Calculations on the recoil ejection of H from the surface of H-Si(100)(2×1) with one Si-H bond on each dimer atom (kick along the outward normal to the H atom, which has 1 H-Si bond to the surface and is outermost, 1.18 nm² cell at 0 K, one trajectory after a recoil of 3.724 eV) with r2SCAN molecular dynamics yield a H height change z(2.13 fs) − z(0) of 0.53 Å, a H height change z(4.9 fs) − z(0) of 1.05 Å, a H height change z(9.02 fs) − z(0) of 1.56 Å and a H height change z(14.83 fs) − z(0) of 2.06 Å.

With B3LYP-D4/C-PCM, we obtain for TS2 (Sc(OH)₂(H₂O)-OSc(OH)₂(H₂O) + HCl, Sc–O cleavage, Sc₂O₃ cluster model, aq.) (3 further explicit waters, etchant at 1 mol/L, its parts already together, a path on which the metal first binds the new group; at this point: Sc-O breaks) a distance between the central Sc and the leaving O of 3.249 Å and an absolute value of the imaginary frequency of 104 cm-1.

Calculations on layered hexagonal (held flat) ZnO with Mg on 66.7% of the cation sites (clamped to the wurtzite phase's (0001) plane at +2% biaxial strain, one quasi-random Mg32Zn16O48 cell) with r2SCAN (remark: not checked against measurements) yield an energy relative to the wurtzite film of 40.1 meV per formula unit.

With r2SCAN, we obtain for an O atom (bonded to 3 In; 3.69 Å from the defect) at an O vacancy holding one H (charge -1; as H on metal; the missing O was bonded to 1 In, 1 Ga and 2 Zn; nearest metals Zn at 1.7 Å, Zn at 1.8 Å, Ga at 1.8 Å, In at 2.6 Å and Zn at 3.3 Å) in a-InGaZnO₄ obtained at a quenching rate of 270 K ps⁻¹ (remark: such values missed their lab check; a learned potential made the glass; it may ionize in a larger cell; metals trap two of the electrons, and in HSE06 such forms are almost never as stable as charge +1) an oxygen-17 quadrupolar coupling C_Q of 4.75 MHz and an asymmetry parameter of the nuclear quadrupole interaction of 0.20.

Calculations on P at the Σ5 (001) twist grain boundary in fcc Cu (most stable site, one solute atom per 0.64 nm²) with r2SCAN yield a d_min(P-Cu) at the P solute of 2.29 Å, a Q_Bader(P solute) of -0.56 e and a P solute Voronoi volume of 11.2 Å3.

Calculations on the rupture of the Nb–N bond of NbO(OH)₂-NHNbO(OH)₂ (a molecular model of the oxidised surface of niobium nitride) by the OH⁻ anion in water (3 further explicit waters, etchant at 1 mol/L, hydrolysis) with ωB97M-V/SMD//B3LYP-D4 (remark: this method missed its lab check; the metal has fewer neighbors than in many solids, so may react far more easily than its film; the metal may hold too few waters; ωB97M-V's barriers on metals are below measured ones; forms with a further bridge, which can be much lower, were left out) yield a gas-phase electronic contribution to the activation free energy at 25 °C of 66.3 kJ/mol, a continuum solvation component of the Gibbs free energy barrier at 25 °C of -1.9 kJ/mol, a ΔZPVE term in ΔG‡ (25 °C) of -6.7 kJ/mol, a thermal enthalpy part of the Gibbs energy barrier at 25 °C of 1.3 kJ/mol and a −TΔS‡ at 25 °C of -4.5 kJ/mol.

With PBE0-D3(BJ)//ωB97X-D3(BJ), we obtain for the gas-phase dissociative electron attachment e⁻ + HfCl(OEt) → HfCl⁻ + OEt (remark: not checked against measurements; the spin-orbit correction may lower a closed shell slightly too much; a structure keeps a stray imaginary mode) an Eth (thermochemical, 0 K) of 4.65 eV.

Calculations on the gas-phase dissociative ionization e⁻ + CH2ClI → CH2I⁺ + Cl + 2 e⁻ with ωB97M-V//ωB97X-D3(BJ) yield an Eth (thermochemical, 0 K) of 11.74 eV.

Calculations on a Lu-on-Si antisite in orthorhombic LuSi [#63] with LAK + defect scattering theory (remark: not checked against measurements) yield an average residual resistivity per at.% over crystal directions, dilute limit of 84.5 μΩ cm per at.%.

Calculations on a supported Sn_4 cluster on bare GaN(101̄0) (lowest form found, unreacted with the surface) with rev-vdW-DF2 (remark: the same calculation in r2SCAN+rVV10 missed its lab check) yield a cluster binding energy per atom vs. separated adatoms on the surface (positive = bound) of 0.62 eV, an energy cost of splitting off one atom as an isolated adatom of 1.13 eV and an energy required to break up into separate 2- and 2-atom clusters on the surface of 1.41 eV.

With r2SCAN+rVV10, we obtain for wurtzite ZnO containing 25 at.% beryllium relative to total cations ((0001) film at 0% biaxial strain, one quasi-random Zn36Be12O48 cell, single domain) (remark: not checked against measurements) a piezoelectric coefficient e33 of 1.13 C/m², a piezoelectric coefficient e31 of -0.60 C/m², a piezoelectric coefficient e15 of -0.44 C/m² and an e31,eff of a substrate-clamped thin film of -1.12 C/m².

With r2SCAN+rVV10, we obtain for a ferroelectric Pca2_1 Hf₀.₅Zr₀.₅O₂(001) film sandwiched between Mo(110) electrodes under short-circuit conditions (8 cation planes thick, ordered alloy, bcc Mo strained to fit the film, abrupt single-domain model, polarization counted from cubic fluorite, with 1/2 F added for each outermost cation at its top interface, polarized toward the top interface) (remark: not checked against measurements) a ΔΦBn (top interface, vs. stoichiometric interface) of 0.34 eV.